Simulation summary

With GGA-PBE, we obtain for a neutral Sc vacancy (18-fold site) in Sc3Au3Ga8 (space group C2/m) (28-atom cell) a D(E) averaged from about 0.4 eV below to about 0.4 eV above E_F of 0.366 states/eV per atom.
With GGA-PBEsol, we obtain for a neutral rhodium vacancy defect in intermetallic IrRh4Al5 (space group P4/m) (30-atom cell) (remark: doubtful) a D(E) averaged from about 0.4 eV below to about 0.4 eV above E_F of 0.258 states/eV per atom.
Calculations on zirconium tantalum carbide (ZrTaC2) (space group R-3m) with GGA-PBEsol yield a D(E) averaged from about 0.4 eV below to about 0.4 eV above E_F of 0.278 states/eV per atom.
Calculations on intermetallic Cu6AlSn (space group Pmm2) with r2SCAN+rVV10 yield a D(E) averaged from about 0.4 eV below to about 0.4 eV above E_F of 0.278 states/eV per atom.
Calculations on a chlorine substitutional on selenium (next to 3 Nb) in NbWS2Se2 (space group P3m1) (25% Cl) with vdW-DF-cx yield a D(E) averaged from about 0.4 eV below to about 0.4 eV above E_F of 0.200 states/eV per atom.
With GGA-PBEsol, we obtain for a neutral Co-on-Al antisite (10-fold site) in RuCoAl4 (space group R-3m) (24-atom cell) a D(E) averaged from about 0.4 eV below to about 0.4 eV above E_F of 0.582 states/eV per atom, a spin polarization near E_F of -16.03 %, a net spin magnetic moment per cell of 1.623 μB and a largest local spin magnetic moment μ_spin of 1.227 μB.
With RPBE, we obtain for tungsten molybdenum chromium nitride (W2MoCrN4) (space group Cm) a D(E) averaged from about 0.4 eV below to about 0.4 eV above E_F of 0.551 states/eV per atom, a spin polarization near E_F of 18.73 % and a largest local spin magnetic moment μ_spin of 1.600 μB.
Calculations on neutral interstitial hydrogen in TiHfCN (space group R3m) (28-atom cell) with PW91 yield a D(E) averaged from about 0.4 eV below to about 0.4 eV above E_F of 0.290 states/eV per atom.
Calculations on ScBiFe2O6 (space group R3) with r²SCAN (remark: not the ground state; doubtful: the average over energy may be far from the value at the Fermi level itself, and can even change the other way) yield a D(E) averaged from about 0.4 eV below to about 0.4 eV above E_F of 0.014 states/eV per atom.
With PBE+D3(BJ), we obtain for ZrSnS3Te (space group P3m1) a D(E) averaged from about 0.4 eV below to about 0.4 eV above E_F of 0.250 states/eV per atom.
Calculations on a sulfur substitutional on selenium in PdTeSe (space group P3m1) (1 in 9) with GGA-PBE yield a D(E) averaged from about 0.4 eV below to about 0.4 eV above E_F of 0.431 states/eV per atom.
With r²SCAN, we obtain for C substituting for N in delta′-Ti2N (space group I41/amd) (25% C) a D(E) averaged from about 0.4 eV below to about 0.4 eV above E_F of 0.469 states/eV per atom.
With GGA-PBE, we obtain for the (11-20) surface of vanadium selenide (VSe) (space group P63/mmc) (5.5 Å film) (remark: not the ground state) a D(E) averaged from about 0.4 eV below to about 0.4 eV above E_F of 0.599 states/eV per atom, a spin polarization near E_F of 22.94 % and a largest local spin magnetic moment μ_spin of 2.275 μB.
Calculations on a gallium substitutional on aluminum (14-fold site) in intermetallic PtNi2Al3 (space group Cmmm) (8.33% Ga) with rev-vdW-DF2 yield a D(E) averaged from about 0.4 eV below to about 0.4 eV above E_F of 0.393 states/eV per atom.
With GGA-PBEsol, we obtain for a carbon substitutional on nitrogen in WC-type VN (25% C) (remark: doubtful) a D(E) averaged from about 0.4 eV below to about 0.4 eV above E_F of 0.472 states/eV per atom.
With GGA-PBEsol, we obtain for a bismuth substitutional on selenium (site 1 of 3) in a sheet of PdTa2S3Se3 (1 in 9) a D(E) averaged from about 0.4 eV below to about 0.4 eV above E_F of 0.218 states/eV per atom.
With GGA-PBE, we obtain for neutral rhodium on the scandium site in cubic perovskite ScRh3B (40-atom cell) (remark: doubtful) a D(E) averaged from about 0.4 eV below to about 0.4 eV above E_F of 0.791 states/eV per atom.
Calculations on barium aluminum silicide (BaAlSi) (space group P-6m2) with optB88-vdW yield a D(E) averaged from about 0.4 eV below to about 0.4 eV above E_F of 0.521 states/eV per atom.
With LDA, we obtain for an iron substitutional on platinum (next to 6 Te) in PtSeTe (space group P-3m1) (1 in 8) a D(E) averaged from about 0.4 eV below to about 0.4 eV above E_F of 0.450 states/eV per atom, a spin polarization near E_F of -13.39 %, a net spin magnetic moment per cell of 1.206 μB and a largest local spin magnetic moment μ_spin of 1.246 μB.
With r²SCAN, we obtain for Bi substituting for Ta in TaNbVN3 (space group R3) (1 in 4) a D(E) averaged from about 0.4 eV below to about 0.4 eV above E_F of 0.158 states/eV per atom.
With GGA-PBE, we obtain for neutral sulfur on the germanium site (next to 2 S and 4 Se) in a sheet of Ge2TeSSe2 (36-atom cell) a D(E) averaged from about 0.4 eV below to about 0.4 eV above E_F of 0.344 states/eV per atom.
Calculations on tetragonal WSi2 with r²SCAN yield a D(E) averaged from about 0.4 eV below to about 0.4 eV above E_F of 0.101 states/eV per atom.
Calculations on an antimony substitutional on tin in Ti2CSn MAX phase (under +1.6% of biaxial strain in the (0001) plane (on the ordered crystal's own axes), 1 in 8) with optB86b-vdW yield a D(E) averaged from about 0.4 eV below to about 0.4 eV above E_F of 0.517 states/eV per atom.
With GGA-PBEsol, we obtain for neutral titanium on the copper site in intermetallic Ti2CuAl (space group Pmmm) (32-atom cell) a D(E) averaged from about 0.4 eV below to about 0.4 eV above E_F of 1.013 states/eV per atom.
Calculations on titanium iridium silicide (Ti3IrSi4) (space group Pmc21) with LDA yield a D(E) averaged from about 0.4 eV below to about 0.4 eV above E_F of 0.578 states/eV per atom.
Calculations on O substituting for N (site 6 of 6) in Hf2Zr3TiN6 (space group P3m1) (16.7% O) with GGA-PBEsol yield a D(E) averaged from about 0.4 eV below to about 0.4 eV above E_F of 0.349 states/eV per atom.
Calculations on lithium zinc silicide (Li2ZnSi3) (space group Cm) with optB88-vdW yield a D(E) averaged from about 0.4 eV below to about 0.4 eV above E_F of 0.159 states/eV per atom.
With GGA-PBEsol, we obtain for a neutral C vacancy (site 2 of 4) in SnSi5C4Ge2 (space group P1) (24-atom cell) a D(E) averaged from about 0.4 eV below to about 0.4 eV above E_F of 0.194 states/eV per atom.
With WC, we obtain for a phosphorus substitutional on arsenic in copper arsenide (Cu2As) (space group P4/nmm) (25% P) a D(E) averaged from about 0.4 eV below to about 0.4 eV above E_F of 0.322 states/eV per atom.
Calculations on a phosphorus substitutional on nitrogen in molybdenum tungsten nitride (MoW2N3) (space group R32) (1 in 12) with GGA-PBE yield a D(E) averaged from about 0.4 eV below to about 0.4 eV above E_F of 0.517 states/eV per atom.
Calculations on a fluorine substitutional on nitrogen (next to 2 Hf and 4 Ti) in Hf3TiC2N2 (space group P4mm) (1 in 8) with r2SCAN+SOC yield a D(E) averaged from about 0.4 eV below to about 0.4 eV above E_F of 0.249 states/eV per atom.
Calculations on Mn9Cu3C2N (space group P-3m1) with GGA-PBE yield a D(E) averaged from about 0.4 eV below to about 0.4 eV above E_F of 0.955 states/eV per atom, a spin polarization near E_F of -7.92 % and a largest local spin magnetic moment μ_spin of 2.002 μB.